rev-vdW-DF2//r2SCAN+rVV10 gives HfCl4 adsorbed on a full inhibitor layer of phenylphosphonic acid (bound by PhPO3H2 + OH* → PC6H5O3* + H* + H2O; 3.3 per nm²), less one molecule per cell, on a-HfO2 with a surface OH coverage of 6.7 per nm² (1.19 nm² cell) (remark: not checked against measurements; includes a rearrangement of the surface; one patch of a glass that a learned potential made) an adsorption energy for molecular (undissociated) adsorption, negative if favorable of -1.30 eV. optB88-vdW//r2SCAN+rVV10 predicts that dicobalt hexacarbonyl tert-butylacetylene adsorbed on bare (111) face of copper (1.48 nm² cell) (remark: not checked against measurements; a lower, reacted state exists; the adsorbed molecule has a nearly broken bond) has an adsorption energy for molecular (undissociated) adsorption, negative if favorable of -0.78 eV. optB88-vdW//r2SCAN+rVV10 predicts that MoF6 adsorbed on a full inhibitor layer of butanethiol (bound by BuSH → C4H9S* + ½ H2; 6.1 per nm²), less one molecule per cell, on bare (110) face of tungsten (1.48 nm² cell) (remark: not checked against measurements; the inhibitors move aside, over an unknown barrier; the reference layer relaxed to a lower form) has an adsorption energy for molecular (undissociated) adsorption, negative if favorable of -2.86 eV. r2SCAN+rVV10 gives MoCl5 adsorbed on a full inhibitor layer of phenylphosphonic acid (bound by PhPO3H2 → PC6H6O3* + ½ H2; 4.5 per nm²) on clean (100) surface of TiN (1.78 nm² cell) (remark: not checked against measurements; the adsorbed precursor is ionized, so this holds only at about one per cell) an adsorption energy for molecular (undissociated) adsorption, negative if favorable of -1.94 eV. r2SCAN+rVV10 predicts that H2O adsorbed on a full inhibitor layer of butanoic acid (bound by nPrCOOH → C4H7O2* + ½ H2; 6.3 per nm²) on bare (0001) face of ruthenium (1.57 nm² cell) (remark: this method missed its lab check on layers' densities and losses; includes a rearrangement of the surface) has an adsorption energy for molecular (undissociated) adsorption, negative if favorable of -0.93 eV. optB88-vdW//r2SCAN+rVV10 predicts that tricarbonyl(trimethylenemethane)ruthenium adsorbed on a full inhibitor layer of octylphosphonic acid (bound by OctPO3H2 + OH* → PC8H18O3* + H2O; 4.1 per nm²), less one molecule per cell, on a-SiO2 with a surface OH coverage of 4.1 per nm² (1.45 nm² cell) (remark: not checked against measurements; one patch of a glass that a learned potential made; the reference layer relaxed to a lower form; the slab has a lower form) has an adsorption energy for molecular (undissociated) adsorption, negative if favorable of -0.76 eV. optB88-vdW//r2SCAN+rVV10 gives tetrakis(dimethylamido)hafnium adsorbed on a full inhibitor layer of bis(dimethylamino)dimethylsilane (bound by SiMe2(NMe2)2 + H* → SiC4H12N* + C2H7N; 2.8 per nm²), less one molecule per cell, on wurtzite-type CoO(0001) surface with a bridging OH coverage of 5.7 nm⁻² (model of the native oxide of Co) (1.40 nm² cell) (remark: not checked against measurements; this method nearly closes the oxide's gap) an adsorption energy for molecular (undissociated) adsorption, negative if favorable of -1.07 eV.